## RbKPdS2 [Imm2]
r2SCAN+rVV10 results
dNN(Pd–S): 2.38 angstrom
dNN(Rb–S): 3.28 angstrom
dNN(K–S): 3.30 angstrom

## La2 O1 Sn1 Sr1 [P4/mmm, no. 123]
r2SCAN+rVV10 results
dNN(La–O): 2.52 angstrom
dNN(Sr–O): 2.55 angstrom
dNN(Sr–Sn): 3.56 angstrom

## Al1 C1 Co1 Fe2 [P4/mmm, no. 123]
DFT (r2SCAN) results
dNN(Co–C): 1.89 angstrom
dNN(Fe–C): 1.89 angstrom
dNN(Fe–Al): 2.67 angstrom

## La2 O10 Ti3 V1 [C222, no. 21]
r2SCAN+U results
dNN(Ti–O): 1.82 angstrom
dNN(V–O): 1.95 angstrom
dNN(La–O): 2.42 angstrom

## C13H6HgN4OS2 [C2/c, no. 15]
r2SCAN+rVV10 results
dNN(C–H): 1.08 angstrom
dNN(C–N): 1.17 angstrom
dNN(C–O): 1.21 angstrom
C–C nearest-neighbor distance: 1.38 angstrom
dNN(C–S): 1.66 angstrom
dNN(Hg–S): 2.45 angstrom

## Al3 In1 La2 Pt4 [P-4m2, no. 115]
DFT (r2SCAN) results
dNN(Pt–Al): 2.46 angstrom
dNN(Pt–In): 2.68 angstrom
dNN(La–Pt): 3.33 angstrom

## C13H19NO [Cc, no. 9]
r2SCAN+rVV10 results
dNN(H–O): 0.97 angstrom
dNN(C–H): 1.08 angstrom
dNN(C–N): 1.15 angstrom
C–C nearest-neighbor distance: 1.33 angstrom
dNN(C–O): 1.43 angstrom

## Cu14 Ni1 Sn1 [Amm2, no. 38]
DFT (r2SCAN) results
Cu–Cu nearest-neighbor distance: 2.49 angstrom
dNN(Ni–Sn): 2.55 angstrom

## Cu14 Ga1 Mg1 [Amm2, no. 38]
DFT (r2SCAN) results
Cu–Cu nearest-neighbor distance: 2.50 angstrom
dNN(Cu–Ga): 2.53 angstrom
dNN(Mg–Cu): 2.55 angstrom

## I4 K2 Ni1 [P-1, no. 2]
r2SCAN+U+rVV10 results
dNN(Ni–I): 2.59 angstrom
dNN(K–I): 3.53 angstrom

## hydrazine bisborane [Pc, no. 7]
r2SCAN+rVV10 results
dNN(N–H): 1.02 angstrom
dNN(H–B): 1.21 angstrom

## Sb1 Sc2 Se6 Tl3 [C2/m, no. 12]
r2SCAN+rVV10 results
dNN(Sc–Se): 2.73 angstrom
dNN(Sb–Se): 2.84 angstrom
dNN(Tl–Se): 3.20 angstrom